Calculated properties

Ba2BiTaO6 (space group C2/m) (-0.5% biaxial strain in the (001) plane) was studied in PET-OMAD-S (machine-learned potential), where its strain energy per atom equals 0.443 meV per atom and its mean in-plane normal stress in the tension-positive convention equals -0.905 GPa. Within DFT-PBE, GeSi6 (space group R3m, no. 160) (applied [11-20]–[1-100] shear of +1.5%) is found to have a strain energy per atom of 0.944 meV per atom and a tangential stress of 0.965 GPa. CrWN2 (space group P-3m1) (+2% uniaxial strain along [0001]) was studied in SevenNet-l3i5 (machine-learned potential), where its strain energy per atom equals 11.38 meV per atom and its σ (uniaxial, tension positive) equals 20.42 GPa. C54 TiSi2 (uniaxially strained by +2.4% along [010], zero transverse strain) was studied in PET-MAD-S 1.6 (machine-learned potential), where its strain energy per atom equals 6.212 meV per atom and its σ (uniaxial, tension positive) equals 5.719 GPa. Ba2ZrPbO6 (space group P4/mmm) (+2% uniaxial strain along [110], other dimensions held) was studied in DFT-PBEsol, where its strain energy per atom equals 4.214 meV per atom and its σ (uniaxial, tension positive) equals 4.697 GPa. Within PET-OMat-S (machine-learned potential), WTiO4 (space group Cmmm, no. 65) (applied [100]–[001] shear of +3.6%) (remark: doubtful: it relaxed to a cell whose proportions differ from the given one's by over 8%) is found to have a strain energy per atom of 3.460 meV per atom and a tangential stress of 2.637 GPa. Within PET-OMat-S (machine-learned potential), TiTaNb5N7 (space group I4mm, no. 107) (applied [001]–[100] shear of +1.2%) is found to have a strain energy per atom of 0.365 meV per atom and a tangential stress of 0.822 GPa. Within LAK, ordered In0.75Ga0.25P0.25As0.75 (space group Pmm2, no. 25) (+1.5% uniaxial deformation along [100]) is found to have a strain energy per atom of 1.641 meV per atom and a σ (uniaxial, tension positive) of 1.337 GPa. A nanosheet of MoS2 (uniaxial strain of -0.5% parallel to the shortest primitive vector) was studied in Stillinger-Weber (force field), where its strain energy per atom equals 0.212 meV per atom and its σ2D (uniaxial, tensile positive) equals -0.488 N/m. SnMoS4 (space group P-6m2, no. 187) (under biaxial strain of +2.4% in the (0001) plane, other dimensions fixed) was studied in rev-vdW-DF2 (remark: doubtful), where its strain energy per atom equals 15.22 meV per atom. Al6As5Sb (space group P3m1) (+1% biaxial strain in the (0001) plane, other dimensions held) was studied in GFN1-xTB (tight binding), where its strain energy per atom equals 2.085 meV per atom and its mean in-plane normal stress in the tension-positive convention equals 1.463 GPa. Within DFT-PBEsol, Ti3VSi4 (space group Pmmm, no. 47) (uniaxially strained by +2.4% along [100], zero transverse strain) (remark: doubtful) is found to have a strain energy per atom of 5.709 meV per atom. ordered ZnS0.5Se0.5 (space group P-4m2, no. 115) (biaxial ε∥ = +1.5%, (100) plane) was studied in Stillinger-Weber (force field), where its strain energy per atom equals 3.799 meV per atom and its mean in-plane normal stress in the tension-positive convention equals 1.869 GPa. Within DFT-PBE, Ba2ZrTiO6 (space group P4/mmm) (+2% biaxial strain in the (001) plane) is found to have a strain energy per atom of 10.39 meV per atom and a mean in-plane normal stress in the tension-positive convention of 5.790 GPa. BiInGa2O6 (space group R3, no. 146) (applied [1-100]–[0001] shear of +2.4%) was studied in DFT-PBEsol, where its strain energy per atom equals 1.174 meV per atom and its tangential stress equals 1.283 GPa. ordered In0.5Ga0.5As0.5Sb0.5 (space group Pmm2, no. 25) (biaxial ε∥ = +1.2%, (001) plane) was studied in PET-MAD-S 1.6 (machine-learned potential), where its strain energy per atom equals 1.934 meV per atom and its mean in-plane normal stress in the tension-positive convention equals 0.885 GPa.